DFT results

When a surface O atom (bonded to Al, and to Si of the adsorbate; 0.1 Å below the adsorbate-free surface's top heavy atom) beside the adsorbed product of the step O-H* + SiH(NMe2)3 → O-SiH(NMe2)2* + HNMe2 on Al2O3(0001) (α phase, hydroxylated, terminal OH: 5.1 nm⁻², bridging OH: 5.1 nm⁻²) (0.73 nm⁻² coverage) is calculated with r2SCAN+rVV10 (remark: the product may have lower forms), the bond length O-Al is 1.71 Å and the bond length O-Si (to the adsorbate) is 1.60 Å.